First-principles data

Within r2SCAN+D3(BJ), La$_4$O$_2$TeS$_3$ [Cm, no. 8] (remark: doubtful: it includes the strain energy of another functional's geometry) is found to have an energy of mixing from La2OS2 and La2OTe2 in the Ibam structure of 44.45 meV/atom.
Within r2SCAN+D3(BJ), La$_4$O$_2$Te$_3$S [Cm, no. 8] (remark: doubtful: it includes the strain energy of another functional's geometry) is found to have an energy of mixing from La2OS2 and La2OTe2 in the Ibam structure of 40.96 meV/atom.